Computed values

indium zinc oxide (amorphous, 1 In per 5 Zn), O atom (bonded to 4 Zn; 2.67 Å from the defect) at interstitial H (charge -1; as H on metal; nearest metals Zn at 1.7 Å, Zn at 1.7 Å, Zn at 1.7 Å, Zn at 3.3 Å and Zn at 3.4 Å); DFT-r2SCAN (remark: not checked against measurements; a learned potential made the glass; usually not the lowest form at this charge; without the cell's charged background, about 0.2 eV higher per unit of positive charge; with the core hole its sign may differ); ΔEB(O 1s, initial state) with respect to the pristine-film O average -0.02 eV; initial-state ΔBE(O 1s) vs. the same atom without the defect -0.01 eV
In-Ga-Zn oxide (amorphous, 3:2:1 metal atomic ratio), O atom (bonded to 2 In and 1 Zn; 2.46 Å from the defect) at interstitial H (charge -1; as H on metal; nearest metals In at 1.8 Å, In at 1.9 Å, In at 2.7 Å, In at 3.0 Å and Zn at 3.2 Å); DFT-r2SCAN (remark: not checked against measurements; a learned potential made the glass; usually not the lowest form at this charge; without the cell's charged background, about 0.2 eV higher per unit of positive charge; with the core hole its sign may differ); ΔEB(O 1s, initial state) with respect to the pristine-film O average -0.68 eV; initial-state ΔBE(O 1s) vs. the same atom without the defect -0.43 eV
amorphous In-Ga-Zn oxide (In:Ga:Zn = 1:4:1), O atom (bonded to 1 In, 2 Ga and 1 Zn; 3.23 Å from the defect) at an O vacancy holding one H (charge +1; as H on metal; the missing O was bonded to 3 Ga; nearest metals Ga at 1.7 Å, Ga at 1.9 Å, Ga at 2.4 Å, Ga at 3.6 Å and Ga at 3.8 Å); DFT-r2SCAN (remark: not checked against measurements; a learned potential made the glass; without the cell's charged background, about 0.2 eV higher per unit of positive charge; with the core hole its sign may differ); ΔEB(O 1s, initial state) with respect to the pristine-film O average 0.11 eV; initial-state ΔBE(O 1s) vs. the same atom without the defect 0.14 eV
indium gallium oxide (amorphous, 1 In per 1 Ga), O atom (bonded to 1 In and 2 Ga; 2.84 Å from the defect) at an O vacancy holding one H (charge -1; as H on metal; the missing O was bonded to 1 In and 2 Ga; nearest metals Ga at 2.0 Å, Ga at 2.2 Å, In at 2.3 Å, In at 2.8 Å and In at 3.5 Å); DFT-r2SCAN (remark: not checked against measurements; a learned potential made the glass; metals trap two of the electrons, and in HSE06 such forms are almost never as stable as charge +1; includes a lasting rearrangement of the glass; without the cell's charged background, about 0.2 eV higher per unit of positive charge; with the core hole its sign may differ); ΔEB(O 1s, initial state) with respect to the pristine-film O average 0.26 eV; initial-state ΔBE(O 1s) vs. the same atom without the defect -0.03 eV
amorphous In-Ga-Zn oxide (In:Ga:Zn = 1:3:2), O atom (bonded to 1 In and 2 Ga; 3.60 Å from the defect) at an O vacancy with one H 2.2 Å away (charge -1; as H on metal; the missing O was bonded to 3 Ga; the metals nearest to the vacant site are Ga at 1.6 Å, Ga at 1.6 Å, Ga at 2.5 Å, Ga at 3.2 Å and Ga at 3.3 Å); DFT-r2SCAN (remark: not checked against measurements; a learned potential made the glass; metals trap two of the electrons, and in HSE06 such forms are almost never as stable as charge +1; without the cell's charged background, about 0.2 eV higher per unit of positive charge; with the core hole its sign may differ); ΔEB(O 1s, initial state) with respect to the pristine-film O average 0.21 eV; initial-state ΔBE(O 1s) vs. the same atom without the defect 0.17 eV
In-Ga-Zn oxide (amorphous, 3:1:2 metal atomic ratio), O atom (bonded to 2 In and 2 Zn; 4.00 Å from the defect) at two interstitial H from a split H2 (charge 0; as one H on metal and a hydroxyl; the metals nearest to either H are Zn at 1.6 Å, Zn at 1.9 Å, Ga at 2.3 Å, Zn at 2.5 Å and In at 2.7 Å); DFT-r2SCAN (remark: not checked against measurements; a learned potential made the glass; includes a lasting rearrangement of the glass; with the core hole its sign may differ); ΔEB(O 1s, initial state) with respect to the pristine-film O average 0.74 eV; initial-state ΔBE(O 1s) vs. the same atom without the defect 0.22 eV
amorphous In-Zn oxide (In:Zn = 1:1), O atom (bonded to 2 In and 2 Zn; 3.80 Å from the defect) at interstitial H (charge -1; as a hydroxyl; nearest metals Zn at 2.3 Å, In at 2.5 Å, Zn at 2.5 Å, Zn at 2.7 Å and In at 3.0 Å); DFT-r2SCAN (remark: not checked against measurements; a learned potential made the glass; it may ionize in a larger cell; metals trap two of the electrons, and in HSE06 such forms are almost never as stable as charge +1; includes a lasting rearrangement of the glass; without the cell's charged background, about 0.2 eV higher per unit of positive charge; with the core hole its sign may differ); ΔEB(O 1s, initial state) with respect to the pristine-film O average -0.17 eV; initial-state ΔBE(O 1s) vs. the same atom without the defect 0.05 eV
indium gallium oxide (amorphous, 1 In per 2 Ga), O atom (bonded to 3 Ga; 2.63 Å from the defect) at an O vacancy holding one H (charge -1; as H on metal; the missing O was bonded to 2 In and 1 Ga; nearest metals In at 1.9 Å, In at 1.9 Å, Ga at 1.9 Å, In at 3.3 Å and Ga at 3.5 Å); DFT-r2SCAN (remark: not checked against measurements; a learned potential made the glass; metals trap two of the electrons, and in HSE06 such forms are almost never as stable as charge +1; without the cell's charged background, about 0.2 eV higher per unit of positive charge; with the core hole its sign may differ); ΔEB(O 1s, initial state) with respect to the pristine-film O average 0.26 eV; initial-state ΔBE(O 1s) vs. the same atom without the defect 0.01 eV
indium zinc oxide (amorphous, 5 In per 1 Zn), O atom (bonded to 3 In and 1 Zn; 2.59 Å from the defect) at an O vacancy holding one H (charge +1; as H on metal; the missing O was bonded to 2 In and 1 Zn; nearest metals Zn at 1.9 Å, In at 2.2 Å, In at 2.6 Å, Zn at 2.7 Å and In at 3.3 Å); DFT-r2SCAN (remark: not checked against measurements; a learned potential made the glass; includes a lasting rearrangement of the glass; without the cell's charged background, about 0.2 eV higher per unit of positive charge; with the core hole its sign may differ); ΔEB(O 1s, initial state) with respect to the pristine-film O average 0.38 eV; initial-state ΔBE(O 1s) vs. the same atom without the defect 0.15 eV
amorphous In-Ga oxide (In:Ga = 2:1), O atom (bonded to 3 In; 3.10 Å from the defect) at an O vacancy holding one H (charge +1; as H on metal; the missing O was bonded to 1 In and 2 Ga; nearest metals Ga at 1.9 Å, Ga at 2.5 Å, In at 2.6 Å, In at 2.9 Å and Ga at 3.6 Å); DFT-r2SCAN (remark: not checked against measurements; a learned potential made the glass; without the cell's charged background, about 0.2 eV higher per unit of positive charge; with the core hole its sign may differ); ΔEB(O 1s, initial state) with respect to the pristine-film O average 0.21 eV; initial-state ΔBE(O 1s) vs. the same atom without the defect 0.01 eV
amorphous Ga-Zn oxide (Ga:Zn = 2:1), O atom (bonded to 2 Ga and 1 Zn; 3.89 Å from the defect) at an O vacancy with one H 2.6 Å away (charge -1; as H on metal; the missing O was bonded to 3 Ga; the metals nearest to the vacant site are Ga at 1.4 Å, Ga at 1.6 Å, Ga at 2.2 Å, Ga at 3.4 Å and Zn at 3.4 Å); DFT-r2SCAN (remark: not checked against measurements; a learned potential made the glass; metals trap two of the electrons; without the cell's charged background, about 0.2 eV higher per unit of positive charge; with the core hole its sign may differ); ΔEB(O 1s, initial state) with respect to the pristine-film O average 0.01 eV; initial-state ΔBE(O 1s) vs. the same atom without the defect -0.11 eV
In-Ga-Zn oxide (amorphous, 1:1:2 metal atomic ratio), O atom (bonded to 2 Ga and 1 Zn; 3.86 Å from the defect) at an O vacancy (charge +2; the missing O was bonded to 4 Zn; nearest metals Zn at 2.2 Å, Zn at 2.5 Å, Zn at 2.6 Å, Ga at 3.3 Å and Ga at 3.6 Å); DFT-r2SCAN (remark: not checked against measurements; a learned potential made the glass; without the cell's charged background, about 0.2 eV higher per unit of positive charge; with the core hole its sign may differ); ΔEB(O 1s, initial state) with respect to the pristine-film O average 0.04 eV; initial-state ΔBE(O 1s) vs. the same atom without the defect 0.00 eV
gallium zinc oxide (amorphous, 1 Ga per 2 Zn), O atom (bonded to 3 Zn; 2.95 Å from the defect) at an O vacancy holding one H (charge +1; as H on metal; the missing O was bonded to 1 Ga and 3 Zn; nearest metals Zn at 1.7 Å, Zn at 2.3 Å, Zn at 2.5 Å, Zn at 2.6 Å and Ga at 3.3 Å); DFT-r2SCAN (remark: not checked against measurements; a learned potential made the glass; includes a lasting rearrangement of the glass; without the cell's charged background, about 0.2 eV higher per unit of positive charge; with the core hole its sign may differ); ΔEB(O 1s, initial state) with respect to the pristine-film O average -0.40 eV; initial-state ΔBE(O 1s) vs. the same atom without the defect 0.09 eV
amorphous In-Ga-Zn oxide (In:Ga:Zn = 5:1:3), O atom (bonded to 2 In and 2 Zn; 3.65 Å from the defect) at an O vacancy with one H 3.8 Å away (charge -1; as H on metal; the missing O was bonded to 1 Ga and 2 Zn; the metals nearest to the vacant site are In at 1.6 Å, In at 1.8 Å, Zn at 1.9 Å, Zn at 3.5 Å and In at 3.6 Å); DFT-r2SCAN (remark: not checked against measurements; a learned potential made the glass; it may ionize in a larger cell; metals trap two of the electrons, and in HSE06 such forms are almost never as stable as charge +1; without the cell's charged background, about 0.2 eV higher per unit of positive charge; with the core hole its sign may differ); ΔEB(O 1s, initial state) with respect to the pristine-film O average -0.26 eV; initial-state ΔBE(O 1s) vs. the same atom without the defect -0.07 eV
amorphous In-Ga-Zn oxide (In:Ga:Zn = 2:1:2), O atom (bonded to 3 In and 1 Ga; 3.70 Å from the defect) at an O vacancy holding one H (charge +1; as H on metal; the missing O was bonded to 2 In and 1 Ga; nearest metals In at 2.0 Å, Ga at 2.0 Å, In at 2.1 Å, Ga at 3.2 Å and Zn at 3.6 Å); DFT-r2SCAN (remark: not checked against measurements; a learned potential made the glass; includes a lasting rearrangement of the glass; without the cell's charged background, about 0.2 eV higher per unit of positive charge; with the core hole its sign may differ); ΔEB(O 1s, initial state) with respect to the pristine-film O average 0.15 eV; initial-state ΔBE(O 1s) vs. the same atom without the defect 0.36 eV
amorphous In-Ga oxide (In:Ga = 3:1), O atom (bonded to 1 In and 2 Ga; 3.29 Å from the defect) at an O vacancy holding one H (charge +1; as H on metal; the missing O was bonded to 3 In and 1 Ga; nearest metals In at 2.0 Å, In at 2.4 Å, Ga at 2.5 Å, In at 2.6 Å and In at 2.8 Å); DFT-r2SCAN (remark: not checked against measurements; a learned potential made the glass; includes a lasting rearrangement of the glass; without the cell's charged background, about 0.2 eV higher per unit of positive charge; with the core hole its sign may differ); ΔEB(O 1s, initial state) with respect to the pristine-film O average -0.07 eV; initial-state ΔBE(O 1s) vs. the same atom without the defect 0.08 eV
amorphous In-Ga-Zn oxide (In:Ga:Zn = 3:1:1), O atom (bonded to 4 In; to 3 In without the defect; 3.95 Å from the defect) at interstitial H (charge -1; as a hydroxyl; nearest metals In at 2.4 Å, In at 2.7 Å, In at 2.7 Å, In at 3.0 Å and Ga at 3.2 Å); DFT-r2SCAN (remark: not checked against measurements; a learned potential made the glass; the structure isn't a minimum in HSE06; it may ionize in a larger cell; metals trap two of the electrons, and in HSE06 such forms are almost never as stable as charge +1; without the cell's charged background, about 0.2 eV higher per unit of positive charge; with the core hole its sign may differ); ΔEB(O 1s, initial state) with respect to the pristine-film O average -0.43 eV; initial-state ΔBE(O 1s) vs. the same atom without the defect 0.12 eV
gallium zinc oxide (amorphous, 5 Ga per 1 Zn), O atom (bonded to 2 Ga and 1 Zn; 3.10 Å from the defect) at an O vacancy (charge 0; the missing O was bonded to 3 Ga; nearest metals Ga at 1.5 Å, Ga at 1.6 Å, Ga at 2.8 Å, Ga at 3.1 Å and Ga at 3.7 Å); DFT-r2SCAN (remark: not checked against measurements; a learned potential made the glass; with the core hole its sign may differ); ΔEB(O 1s, initial state) with respect to the pristine-film O average -0.09 eV; initial-state ΔBE(O 1s) vs. the same atom without the defect 0.00 eV
amorphous In-Ga-Zn oxide (In:Ga:Zn = 2:3:1), O atom (bonded to 2 In and 1 Zn; 3.68 Å from the defect) at interstitial H (charge -1; as a hydroxyl; nearest metals Ga at 2.3 Å, Zn at 2.5 Å, Zn at 2.8 Å, Ga at 2.9 Å and In at 2.9 Å); DFT-r2SCAN (remark: not checked against measurements; a learned potential made the glass; it may ionize in a larger cell; metals trap two of the electrons, and in HSE06 such forms are almost never as stable as charge +1; without the cell's charged background, about 0.2 eV higher per unit of positive charge; with the core hole its sign may differ); ΔEB(O 1s, initial state) with respect to the pristine-film O average -0.54 eV; initial-state ΔBE(O 1s) vs. the same atom without the defect -0.12 eV
In₂O₃ (amorphous), O atom (bonded to 4 In; 2.90 Å from the defect) at interstitial H (charge -1; as a hydroxyl; nearest metals In at 2.5 Å, In at 2.6 Å, In at 2.8 Å, In at 2.9 Å and In at 3.0 Å); DFT-r2SCAN (remark: not checked against measurements; a learned potential made the glass; it may ionize in a larger cell; metals trap two of the electrons, and in HSE06 such forms are almost never as stable as charge +1; includes a lasting rearrangement of the glass; without the cell's charged background, about 0.2 eV higher per unit of positive charge; with the core hole its sign may differ); ΔEB(O 1s, initial state) with respect to the pristine-film O average 0.14 eV; initial-state ΔBE(O 1s) vs. the same atom without the defect -0.09 eV
indium zinc oxide (amorphous, 2 In per 1 Zn), O atom (bonded to 3 In and 1 Zn; 3.84 Å from the defect) at interstitial H (charge -1; as a hydroxyl; nearest metals Zn at 2.5 Å, Zn at 2.6 Å, Zn at 2.6 Å, In at 2.7 Å and In at 2.8 Å); DFT-r2SCAN (remark: not checked against measurements; a learned potential made the glass; it may ionize in a larger cell; metals trap two of the electrons, and in HSE06 such forms are almost never as stable as charge +1; without the cell's charged background, about 0.2 eV higher per unit of positive charge; with the core hole its sign may differ); ΔEB(O 1s, initial state) with respect to the pristine-film O average 0.47 eV; initial-state ΔBE(O 1s) vs. the same atom without the defect 0.14 eV
indium gallium oxide (amorphous, 1 In per 5 Ga), O atom (bonded to 3 Ga; 3.73 Å from the defect) at an O vacancy (charge +2; the missing O was bonded to 3 Ga; nearest metals Ga at 2.1 Å, Ga at 2.4 Å, Ga at 3.0 Å, Ga at 3.1 Å and Ga at 3.6 Å); DFT-r2SCAN (remark: not checked against measurements; a learned potential made the glass; includes a lasting rearrangement of the glass; without the cell's charged background, about 0.2 eV higher per unit of positive charge; with the core hole its sign may differ); ΔEB(O 1s, initial state) with respect to the pristine-film O average 0.30 eV; initial-state ΔBE(O 1s) vs. the same atom without the defect 0.20 eV
In-Ga-Zn oxide (amorphous, 5:1:6 metal atomic ratio), O atom (bonded to 3 In and 1 Zn; 2.86 Å from the defect) at an O vacancy with one H 2.7 Å away (charge -1; as H on metal; the missing O was bonded to 1 In and 3 Zn; the metals nearest to the vacant site are Zn at 1.6 Å, Zn at 1.8 Å, In at 2.0 Å, Zn at 2.2 Å and Zn at 3.1 Å); DFT-r2SCAN (remark: not checked against measurements; a learned potential made the glass; it may ionize in a larger cell; metals trap two of the electrons, and in HSE06 such forms are almost never as stable as charge +1; without the cell's charged background, about 0.2 eV higher per unit of positive charge; with the core hole its sign may differ); ΔEB(O 1s, initial state) with respect to the pristine-film O average 0.08 eV; initial-state ΔBE(O 1s) vs. the same atom without the defect 0.09 eV
In-Ga-Zn oxide (amorphous, 2:1:3 metal atomic ratio), O atom (bonded to 3 In and 1 Zn; 3.28 Å from the defect) at interstitial H (charge +1; as a hydroxyl; nearest metals Zn at 2.4 Å, Zn at 2.4 Å, In at 2.5 Å, In at 2.6 Å and In at 2.7 Å); DFT-r2SCAN (remark: not checked against measurements; a learned potential made the glass; without the cell's charged background, about 0.2 eV higher per unit of positive charge; with the core hole its sign may differ); ΔEB(O 1s, initial state) with respect to the pristine-film O average 0.22 eV; initial-state ΔBE(O 1s) vs. the same atom without the defect 0.14 eV
amorphous In-Zn oxide (In:Zn = 1:3), O atom (bonded to 2 In and 2 Zn; 3.23 Å from the defect) at an O vacancy (charge +2; the missing O was bonded to 2 In and 2 Zn; nearest metals Zn at 2.1 Å, Zn at 2.5 Å, In at 2.5 Å, Zn at 2.9 Å and In at 2.9 Å); DFT-r2SCAN (remark: not checked against measurements; a learned potential made the glass; includes a lasting rearrangement of the glass; without the cell's charged background, about 0.2 eV higher per unit of positive charge; with the core hole its sign may differ); ΔEB(O 1s, initial state) with respect to the pristine-film O average 0.32 eV; initial-state ΔBE(O 1s) vs. the same atom without the defect 0.38 eV
amorphous InGaZnO4 (cooled at 270 K/ps), interstitial H (charge -1; with two electrons trapped on metals); DFT-r2SCAN (remark: not checked against measurements; a learned potential made the glass; without the cell's charged background, about 0.2 eV higher per unit of positive charge; with the core hole its sign may differ; some sites may ionize in a larger cell; some sites aren't minima in HSE06; most sites include a lasting rearrangement of the glass; most sites are probably less stable than at charge +1); site-averaged initial-state chemical shift of the O 1s binding energy (mean for O up to 4 Å from the defect, OH groups excluded, relative to their own defect-free values, 34 defect sites) -0.05 eV; O 1s core-level shift ΔEB in the initial-state approximation, averaged over O within 4 Å of the defect excluding hydroxyl groups and referenced to those atoms without the defect (lowest value among 34 sites) -0.31 eV; initial-state O 1s core-level shift (CLS) in binding energy, averaged over non-OH O within a 4 Å radius of the defect versus the same atoms in the pristine host, highest among 34 defect sites 0.21 eV
In-Ga-Zn oxide (amorphous, 1:1:4 metal atomic ratio), O atom (bonded to 1 In and 3 Zn; 3.34 Å from the defect) at an O vacancy with one H 4.2 Å away (charge -1; as H on metal; the missing O was bonded to 4 Zn; the metals nearest to the vacant site are Zn at 1.5 Å, Zn at 1.7 Å, In at 2.1 Å, Zn at 2.7 Å and Zn at 3.3 Å); DFT-r2SCAN (remark: not checked against measurements; a learned potential made the glass; it may ionize in a larger cell; metals trap two of the electrons, and in HSE06 such forms are almost never as stable as charge +1; without the cell's charged background, about 0.2 eV higher per unit of positive charge; with the core hole its sign may differ); ΔEB(O 1s, initial state) with respect to the pristine-film O average -0.27 eV; initial-state ΔBE(O 1s) vs. the same atom without the defect -0.06 eV
In-Ga-Zn oxide (amorphous, 10:1:1 metal atomic ratio), O atom (bonded to 3 In and 1 Zn; 2.47 Å from the defect) at an O vacancy with one H 3.6 Å away (charge -1; as H on metal; the missing O was bonded to 3 In and 1 Zn; the metals nearest to the vacant site are In at 1.7 Å, In at 2.0 Å, In at 2.3 Å, In at 3.5 Å and In at 3.9 Å); DFT-r2SCAN (remark: not checked against measurements; a learned potential made the glass; it may ionize in a larger cell; metals trap two of the electrons, and in HSE06 such forms are almost never as stable as charge +1; without the cell's charged background, about 0.2 eV higher per unit of positive charge; with the core hole its sign may differ); ΔEB(O 1s, initial state) with respect to the pristine-film O average -0.32 eV; initial-state ΔBE(O 1s) vs. the same atom without the defect -0.04 eV
gallium zinc oxide (amorphous, 1 Ga per 1 Zn), O atom (bonded to 2 Ga and 1 Zn; 2.99 Å from the defect) at an O vacancy holding two H (charge +2; as one H on metal and a hydroxyl; the missing O was bonded to 2 Ga and 1 Zn; nearest metals Ga at 1.7 Å, Ga at 1.9 Å, Zn at 2.3 Å, Zn at 2.7 Å and Ga at 3.4 Å); DFT-r2SCAN (remark: not checked against measurements; a learned potential made the glass; without the cell's charged background, about 0.2 eV higher per unit of positive charge; with the core hole its sign may differ); ΔEB(O 1s, initial state) with respect to the pristine-film O average -0.01 eV; initial-state ΔBE(O 1s) vs. the same atom without the defect 0.15 eV
amorphous In-Ga-Zn oxide (In:Ga:Zn = 2:1:1), O atom (bonded to 2 In and 2 Zn; 2.58 Å from the defect) at an O vacancy holding one H (charge -1; as H on metal; the missing O was bonded to 3 In and 1 Zn; nearest metals In at 1.8 Å, In at 2.1 Å, Zn at 2.2 Å, In at 2.3 Å and Ga at 3.2 Å); DFT-r2SCAN (remark: not checked against measurements; a learned potential made the glass; it may ionize in a larger cell; metals trap two of the electrons, and in HSE06 such forms are almost never as stable as charge +1; without the cell's charged background, about 0.2 eV higher per unit of positive charge; with the core hole its sign may differ); ΔEB(O 1s, initial state) with respect to the pristine-film O average -0.58 eV; initial-state ΔBE(O 1s) vs. the same atom without the defect -0.12 eV
In-Ga-Zn oxide (amorphous, 1:3:6 metal atomic ratio), O atom (bonded to 1 Ga and 3 Zn; 2.88 Å from the defect) at an O vacancy (charge +2; the missing O was bonded to 1 Ga and 3 Zn; nearest metals Zn at 2.3 Å, Zn at 2.5 Å, Zn at 2.6 Å, Ga at 2.8 Å and Zn at 3.2 Å); DFT-r2SCAN (remark: not checked against measurements; a learned potential made the glass; includes a lasting rearrangement of the glass; without the cell's charged background, about 0.2 eV higher per unit of positive charge; with the core hole its sign may differ); ΔEB(O 1s, initial state) with respect to the pristine-film O average 0.12 eV; initial-state ΔBE(O 1s) vs. the same atom without the defect -0.05 eV